crystal & case & functional & remark & result \\
\hline
SiOCH model surface of methylated a-SiO$_2$ (2.8 Si-CH$_3$/nm², 1.4 OH/nm²) & reaction O-H* + TaCl5 → O-TaCl4* + HCl at a full inhibitor layer of (dimethylamino)trimethylsilane (bound by SiMe3(NMe2) + H* → SiC3H9* + C2H7N; 0.7 per nm²), 1.45 nm² supercell, gas pressure 10 Pa & transition-state theory on rev-vdW-DF2//r²SCAN+rVV10 & not checked against measurements; one patch of a glass that a learned potential made; the slab may have a lower form; with estimated vibrations & base-10 logarithm of the per-site net rate in s⁻¹ at 250 °C, assuming no competing reactions -15.0; base-10 logarithm of the per-site net rate in s⁻¹ at 400 °C, assuming no competing reactions -11.9; base-10 logarithm of the per-site net rate in s⁻¹ at 550 °C, assuming no competing reactions -9.8 \\
bare Ru(0001) surface & reaction Ru(PhEt)(Et-chd) → Ru(PhEt)* + Et-chd* (Ru(PhEt)(Et-chd) = (1-ethyl-1,4-cyclohexadiene)(ethylbenzene)ruthenium) at a full inhibitor layer of aniline (bound by aniline → C6H6N* + ½ H2; 1.9 per nm²), less one molecule per cell,, 1.57 nm² supercell, gas pressure 10 Pa & transition-state theory on optB88-vdW//r²SCAN+rVV10 & not checked against measurements; a by-product's leaving isn't counted; from a constrained structure, not a true saddle; the product can fall back, so it assumes a further step that takes 1 s; with estimated vibrations & base-10 logarithm of the per-site net rate in s⁻¹ at 150 °C, assuming no competing reactions -10.7; base-10 logarithm of the per-site net rate in s⁻¹ at 250 °C, assuming no competing reactions -6.2; base-10 logarithm of the per-site net rate in s⁻¹ at 350 °C, assuming no competing reactions -3.1 \\
a-Al$_2$O$_3$ (7.2 OH/nm²) & reaction [C6H6N]* + Mo(C6H6)2 → [C6H6N]Mo(C6H6)* + C6H6 at a full inhibitor layer of aniline (bound by aniline + OH* → C6H6N* + H2O; 4.5 per nm²), less one molecule per cell,, 1.11 nm² supercell, gas pressure 10 Pa & transition-state theory on optB88-vdW//r²SCAN+rVV10 & not checked against measurements; a structure isn't fully relaxed; from a constrained structure, not a true saddle; one patch of a glass that a learned potential made; the slab has a lower form; the true top may be higher; with estimated vibrations & base-10 logarithm of the per-site net rate in s⁻¹ at 150 °C, assuming no competing reactions -18.2; base-10 logarithm of the per-site net rate in s⁻¹ at 250 °C, assuming no competing reactions -14.5; base-10 logarithm of the per-site net rate in s⁻¹ at 350 °C, assuming no competing reactions -12.0 \\
bare Mo(110) surface & reaction Mo(CO)6 → Mo(CO)5* + CO* at a full inhibitor layer of butylphosphonic acid (bound by BuPO3H2 → PC4H10O3* + ½ H2; 5.9 per nm²), 1.54 nm² supercell, gas pressure 10 Pa & transition-state theory on rev-vdW-DF2//r²SCAN+rVV10 & not checked against measurements; a surface atom is drawn up, over an unknown barrier; from a constrained structure, not a true saddle; its electronic state is in doubt; the final products' energy is unknown; the inhibitors move aside, over an unknown barrier; with estimated vibrations & base-10 logarithm of the per-site net rate in s⁻¹ at 150 °C, assuming no competing reactions -91.4; base-10 logarithm of the per-site net rate in s⁻¹ at 250 °C, assuming no competing reactions -74.6; base-10 logarithm of the per-site net rate in s⁻¹ at 350 °C, assuming no competing reactions -63.2 \\